[DFT (LDA)] tetragonal La2C (P4/mmm, tetragonal): enthalpy of formation = 0.2 eV/atom
[DFT-PBEsol] orthorhombic MnCoPtNi (Pmmm, orthorhombic), +1.5% biaxial strain in the (001) plane: min. optical phonon freq. at Γ (imag. as negative) = 157.4 cm⁻¹
[BLYP] cubic Cs2AgRhF6 (Fm-3m, cubic) (remark: doubtful: it includes the strain energy of another functional's geometry): enthalpy of formation = -2.1 eV/atom
[OFR2] Sr3HfTi2Pt6 (Cmmm): average volume per atom = 20 A^3/atom
[rev-vdW-DF2] rhombohedral ScZn3InO6 (R3m, rhombohedral): enthalpy of formation = -2.1 eV/atom
[MACE-MPA-0 (machine-learned potential)] rhombohedral PtNiGe2Si2 (R-3m, rhombohedral) (remark: without LO-TO splitting): highest phonon wavenumber at q = 0 (without LO–TO splitting) = 263 cm⁻¹
[DFT-r2SCAN] tetragonal NbO (P4/nmm, tetragonal) (remark: without LO-TO splitting): highest phonon wavenumber at q = 0 (without LO–TO splitting) = 517 cm⁻¹
[DFT-r2SCAN] orthorhombic Ga2S3 (Imm2, orthorhombic): G_VRH = 26.14 GPa, VRH-averaged elastic modulus E = 63.52 GPa, Poisson's ratio ν_H in the Hill approximation = 0.215, longitudinal wave velocity of the polycrystalline aggregate = 4.486 km s⁻¹, transverse wave speed c_T in a polycrystalline solid = 2.702 km s⁻¹
[SevenNet-l3i5 (machine-learned potential)] hexagonal BaGeTeO6 (P-6c2, hexagonal): c44 = 29.61 GPa, Poisson's ratio ν_H in the Hill approximation = 0.299, longitudinal wave velocity of the polycrystalline aggregate = 5.265 km s⁻¹, transverse wave speed c_T in a polycrystalline solid = 2.818 km s⁻¹, Debye temperature Θ_D from the average sound velocity = 378.0 K
[DFT-HSE06] orthorhombic Ba3Y (Cmmm, orthorhombic): average volume per atom = 54 A^3/atom
[PBE0] trigonal B3P2Sb (P3m1, trigonal), -1% biaxial strain in the (0001) plane: calculated band gap = 1.5 eV
[TM] trigonal MgCd3Te4 (P3m1, trigonal), on the lattice of MgZn3Te4: calculated direct band gap = 1.789 eV
[DFT-HSE06] tetragonal K2GaF5 (P4/mmm, tetragonal): calculated direct band gap = 7.952 eV
[SevenNet-l3i5 (machine-learned potential)] tetragonal Ta5W (P4/mmm, tetragonal): min. optical phonon freq. at Γ (imag. as negative) = 57.85 cm⁻¹
[DFT-r2SCAN] CsICl6 (R-3m): enthalpy of formation = -0.8 eV/atom
[DFT-r2SCAN] cubic CrSnO4 (P213, cubic): min. optical phonon freq. at Γ (imag. as negative) = 58.88 cm⁻¹